Calculated properties

compound & symmetry & system & theory & remark & electronic density of states near the Fermi level (within about 0.4 eV) [states/eV per atom] \\
\hline
tetragonal Ag$_{2}$Au$_{4}$La & I4/mmm & - & r²SCAN & - & 0.445 \\
orthorhombic Au$_{5}$Ba$_{2}$As$_{3}$ & C222 & zinc atom occupying a gold lattice site (site 4 of 4), substitution level 1/15 & r²SCAN & - & 0.317 \\
tetragonal Al$_{5}$Rh & I4/mcm & neutral aluminum-site vacancy (2-fold site), calculated in a cell of 48 atoms & optB88-vdW & - & 0.367 \\
tetragonal CuZrSc$_{4}$ & P4/mmm & neutral scandium antisite on the copper site, calculated in a cell of 24 atoms & BLYP & - & 1.556 \\
Zr3Ti3GeSi2 & P31m & V substituting for Ti, 1 in 9 & r²SCAN+SOC & - & 0.626 \\
β-CuPd & - & antimony atom occupying a palladium lattice site, substitution level 1/16 & GGA-PBEsol & doubtful & 0.595 \\
hexagonal Mg$_{5}$Sr & P6/mmm & - & SCAN & - & 0.514 \\
cubic CuPt$_{7}$ & Fm$\bar{3}$m & tin atom occupying a platinum lattice site (next to 2 Cu and 10 Pt), substitution level 1/28 & HSE & - & 0.741 \\
orthorhombic SnPd$_{2}$Ca & Pmmn & neutral palladium-site vacancy, calculated in a cell of 32 atoms & r²SCAN & - & 0.409 \\
triclinic TaHf$_{4}$VC$_{6}$ & P1 & - & vdW-DF & - & 0.324 \\
InGaNAs & Pmm2 & neutral Ga vacancy, 32-atom cell & GGA-PBEsol & - & 0.158 \\
monoclinic Ga$_{5}$InMg$_{6}$ & C2/m & - & LDA & - & 0.347 \\